First-principles data

Compound	Symmetry	Case	Theory	Remark	Lowest eigenvalue of the elastic dipole tensor in charge state 0 (positive for lattice expansion) [eV]	Median of the three elastic dipole tensor eigenvalues for the defect with charge 0 (positive when the crystal tends to expand) [eV]	Elastic dipole tensor, max. principal value (q = 0, > 0 for expansion) [eV]
alpha-quartz SiO₂	P3₂21, #154	P replacing Si neighboring Ga replacing Si, lowest-energy configuration for each charge state	HSE06 hybrid DFT	not checked against measurements	-3.2	-0.7	3.9